When HgMgSeTe in R3m, no. 160 is calculated with PET-OMat-S (machine-learned potential), the formation energy is -0.62 eV/atom. When Sn substituting for Tl (site 2 of 3) in Th3Tl5 in Cmcm (1 in 20) is calculated with PBEsol, the DOS within ~0.4 eV of EF is 0.632 states/eV per atom. When AuRbIBr2 in P-1, no. 2 is calculated with PBEsol, the K0 is 14 GPa. When an AuS(10-10) slab in P6_3mc, no. 186 (t_film = 9.9 Å) is calculated with LDA (remark: doubtful: it includes the strain energy of another functional's geometry), the surface energy γ is 0.33 J m-2.